According to r2SCAN+rVV10, CaCrCl5 (C2/c) (ferromagnetic) has a net magnetic moment μ of 0.4 Bohr magnetons per atom.

In the lab, unstrained ZnS (cubic, F-43m) shows a = 5.41 Å (300 K). In the lab, unstrained ZnS (α, cubic, F-43m) shows a density of 4.09 g/cm³ (293 K). According to PBEsol, zinc-blende ZnS (F-43m) (under biaxial strain of -1% in the (111) plane) has a lattice parameter a of 5.331 Å, a crystal density of 4.274 g/cm³, an average distance from each atom to its closest neighbor of 2.306 Å, a shortest Zn–neighbor distance in the first coordination shell of 2.306 Å, a maximum first-shell Zn–neighbour separation r_max of 2.314 Å and a strain perpendicular to the (111) plane of 0.671 %.